DFT results

1. tetragonal Sn(100)/anti-ThCr2Si2-type Gd2BiO2(001): r2SCAN+rVV10 ideal work of separation 2.17 J/m^2, d_min (film–substrate) 3.19 Å, work function of Sn minus that of Gd2BiO2 0.0825 eV